Computed values

Zr4RuCu (#123); GGA-PBEsol; calculated band gap: 0.00 eV
W3TiC2Si2 (#156); HSE; calculated band gap: 0.00 eV